Calculated properties

Compound, Symmetry, System, Method, Result, measured
ordered MgTe0.75S0.25, Pmm2, -, HSE06, formation energy -1.1 eV/atom, -
Ca5In2Sb6, Pbam, -, r²SCAN+rVV10, density 4.90 g/cm³; energy above competing phases -23 meV/atom; cohesive energy 3.47 eV/atom, "density 4.87 g/cm³ (orthorhombic, calculated from X-ray cell)"
ScNi2In2, P-3m1, "(11-20) surface, no spin", r²SCAN+rVV10, work function 4.2 eV, -
Er3InN, Pm-3m, (211) surface, r2SCAN, surface energy 1.5 J/m2, -
Mg2SnGeP4, I-4, -, "r²SCAN with independent particles and HSE06's gap, at 589 nm", "birefringence at 589 nm, if that lies below the direct gap 0.088; refractive index at 589 nm, if that lies below the direct gap 3.21", -
manganese thiochromite (MnCr2S4), C2/m, -, Boltzmann equation in r²SCAN, "share of the lattice thermal conductivity that is tunnelling between modes at 300 K by the Boltzmann equation in r2SCAN 2.99 %; mean width of the phonons, as a share of their frequency, in r2SCAN at 300 K 1.6 %", -
BiPtSc, F-43m, -, r2SCAN, free path beyond which half of the heat is carried at 300 K by the Boltzmann equation in r2SCAN 87.5 nm; share of the heat-carrying phonons' scattering that is by four-phonon collisions at 300 K by the Boltzmann equation in r2SCAN 8.4 %, -
Tl2Se2S, Cmc21, -, HSE06, calculated least direct gap 1.17 eV, -